At the DFT-PBEsol level, CsKZnSe2 [P-4m2] shows a lowest optical phonon at the zone centre (negative if imaginary) of 33.92 cm⁻¹.
According to rev-vdW-DF2, α-SnO [P4/nmm] (started as Cmce) has an energy relative to the Cmc21 structure of -118.7 meV/atom.